{"compound": "Ni2Co3Pd2", "space_group": "R3m", "system": "-3% biaxial strain parallel to (11-20)", "method": "EAM (force field)", "energy relative to the unstrained structure [meV per atom]": 19.63, "mean in-plane stress σ∥ (positive = tensile) [GPa]": -8.556}